Simulation summary

[DFT-r2SCAN] C on O's site near the interface of amorphous HfO2 on amorphous In2O3, 2.3 Å into the amorphous In2O3 from interface 1 (remark: one site in one model; one charge is only metastable; the glass itself may hold the carrier; includes a wider rearrangement of the stack; a lower state of another sort isn't counted; an unsure charge correction; the same calculation in HSE06 missed its lab check): +6/+4 trap level above the valence band edge of amorphous In₂O₃ = 1.76 eV